1. indium gallium oxide (amorphous, 1 In per 1 Ga), Ga atom (with a share of the trapped electrons; neighbours O at 1.88, 1.90 and 1.94 Å; nearest metal In at 2.86 Å; 1.31 Å from the defect) at an O vacancy (charge 0; the missing O was bonded to 2 In and 2 Ga; nearest metals Ga at 1.3 Å, In at 1.9 Å, In at 2.2 Å, Ga at 2.6 Å and Ga at 3.6 Å): r2SCAN (remark: such values missed their lab check; a learned potential made the glass) gallium-71 quadrupolar coupling C_Q -15.4 MHz, asymmetry parameter of the nuclear quadrupole interaction 0.68
2. a-InGaZnO (In:Ga:Zn = 1:2:1), Ga atom (bonded to 5 O at 1.84 to 2.00 Å), non-defective cell, melt-quench realization 8: LAK on r2SCAN geometries (remark: such values missed their lab check; a learned potential made the glass) gallium-71 quadrupolar coupling C_Q -8.6 MHz
3. Ga2O3 in the amorphous phase, Ga atom (bonded to 5 O at 1.83 to 2.22 Å), non-defective cell, melt-quench realization 8: r2SCAN with semicore states (remark: such values missed their lab check; a learned potential made the glass) gallium-71 quadrupolar coupling C_Q 23.3 MHz
4. amorphous In-Ga oxide (In:Ga = 1:5), Ga atom (bonded to 4 O; to 5 O without the defect; 2.36 Å from the defect) at an O vacancy holding two H (charge 0; as two H on metals; the missing O was bonded to 1 In and 2 Ga; nearest metals Ga at 2.0 Å, In at 2.0 Å, Ga at 2.4 Å, Ga at 3.0 Å and Ga at 3.2 Å): LAK on r2SCAN geometries (remark: such values missed their lab check; a learned potential made the glass) gallium-71 quadrupolar coupling C_Q 41.8 MHz
5. a-InGaZnO (In:Ga:Zn = 1:4:1), Ga atom (bonded to 5 O; 3.46 Å from the defect) at an O vacancy (charge 0; the missing O was bonded to 3 Ga; nearest metals Ga at 1.5 Å, Ga at 1.6 Å, Ga at 2.6 Å, Ga at 3.5 Å and Zn at 3.5 Å): r2SCAN (remark: such values missed their lab check; a learned potential made the glass) gallium-71 quadrupolar coupling C_Q -15.4 MHz, asymmetry parameter of the nuclear quadrupole interaction 0.81
6. gallium zinc oxide (amorphous, 2 Ga per 1 Zn), Ga atom (bonded to 4 O; 2.94 Å from the defect) at an O vacancy (charge 0; the missing O was bonded to 2 Ga and 1 Zn; nearest metals Ga at 1.5 Å, Ga at 1.5 Å, Zn at 2.3 Å, Ga at 2.9 Å and Ga at 3.3 Å): HSE06 on r2SCAN geometries (remark: such values missed their lab check; a learned potential made the glass; the sign means little, as η is near 1) gallium-71 quadrupolar coupling C_Q -18.4 MHz
7. a-InGaZnO (In:Ga:Zn = 3:1:1), Ga atom (bonded to 6 O; to 5 O without the defect; 2.45 Å from the defect) at an O vacancy holding two H (charge +2; as one H on metal and a hydroxyl; the missing O was bonded to 2 In and 1 Ga; nearest metals Ga at 1.7 Å, In at 2.3 Å, In at 2.9 Å, In at 3.3 Å and Zn at 3.4 Å): LAK on r2SCAN geometries (remark: such values missed their lab check; a learned potential made the glass; includes a lasting rearrangement of the glass) gallium-71 quadrupolar coupling C_Q -22.9 MHz
8. gallium zinc oxide (amorphous, 5 Ga per 1 Zn), Ga atom (bonded to 5 O at 1.86 to 2.06 Å), non-defective cell, melt-quench realization 7: r2SCAN with semicore states (remark: such values missed their lab check; a learned potential made the glass) gallium-71 quadrupolar coupling C_Q -10.6 MHz
9. a-InGaZnO (In:Ga:Zn = 2:1:3), Ga atom (bonded to 5 O at 1.85 to 2.00 Å), non-defective cell, melt-quench realization 6: LAK on r2SCAN geometries (remark: such values missed their lab check; a learned potential made the glass) gallium-71 quadrupolar coupling C_Q 14.8 MHz
10. indium gallium oxide (amorphous, 1 In per 2 Ga), Ga atom (bonded to 6 O at 1.95 to 2.05 Å), non-defective cell, melt-quench realization 4: r2SCAN with semicore states (remark: such values missed their lab check; a learned potential made the glass) gallium-71 quadrupolar coupling C_Q 10.7 MHz
11. a-InGaZnO (In:Ga:Zn = 2:1:2), Ga atom (bonded to 4 O at 1.80 to 1.89 Å), non-defective cell, melt-quench realization 7: LAK on r2SCAN geometries (remark: such values missed their lab check; a learned potential made the glass) gallium-71 quadrupolar coupling C_Q 15.3 MHz
12. amorphous Ga-Zn oxide (Ga:Zn = 1:1), Ga atom (with a share of the trapped electrons; neighbours O at 1.87, 1.89 and 1.96 Å; nearest metal Zn at 2.37 Å; 2.72 Å from the defect) at an O vacancy holding one H (charge -1; as H on metal; the missing O was bonded to 1 Ga and 2 Zn; nearest metals Zn at 1.5 Å, Zn at 2.1 Å, Ga at 2.7 Å, Ga at 2.9 Å and Ga at 3.4 Å): LAK on r2SCAN geometries (remark: such values missed their lab check; a learned potential made the glass; metals trap two of the electrons; the sign means little, as η is near 1) gallium-71 quadrupolar coupling C_Q -24.9 MHz, asymmetry parameter of the nuclear quadrupole interaction 0.98